Calculated properties

Compound	Space group	Case	experiment	Theory	Remark	Result
Janus SSeSn	-	-	-	DFT-HSE06	-	calculated minimum direct energy gap 1.868 eV
strontium titanium oxide	No. 160	(11-20) plane strained biaxially by +0.75%	unstrained SrTiO3 (perovskite, Pm-3m): band gap 3.1 eV (indirect)	r2SCANh	-	calculated bandgap energy 3.4 eV
MoP	P-6m2	+2.4% uniaxial strain along [11-20]	-	DFT-r2SCAN	-	DOS within ~0.2 eV of E<sub>F</sub> 0.406 states/eV per atom; average Fermi velocity 5.963 10⁵ m/s
LuNbN2Br2	-	sheet, on the lattice of ScNbN2Br2	-	DFT-PBE	doubtful	E<sub>vac</sub> − E<sub>CBM</sub> 5.7 eV
Cu<sub>2</sub>O<sub>4</sub>SnZn	No. 164	-	-	DFT-PBEsol	doubtful	DOS within ~0.2 eV of E<sub>F</sub> 0.455 states/eV per atom
Nb3CrN4	Imm2	at 12 GPa	-	DFT-PBEsol	-	longest Nb–neighbour distance in the first coordination sphere 2.224 angstrom; volume change -3.273 %
tetragonal PbTiO3	P4mm	on the lattice of BaTiO3	-	GW (G0W0 from PBE)	-	calculated bandgap energy 3.4 eV
SrCaSTe	R3m	-1% uniaxial strain along [0001]	-	MACE-MPA-0 (machine-learned potential)	-	volume per atom 30 Å^3/atom